Simulation summary

## nitrided SiO2 on Si0.75Ge0.25(110) strained to Si, O atom (bonded to 2 Si at 1.62 to 1.66 Å with an angle of 135°; 0.2 Å into the amorphous SiO2 from the interface) in a stack
HSE06 ΔSCF results
remark: atoms' shifts narrowly missed their lab check; one small model of the interface
core-level shift (CLS) of O 1s from its mean binding energy at interior sites of the amorphous SiO<sub>2</sub>: -0.97 eV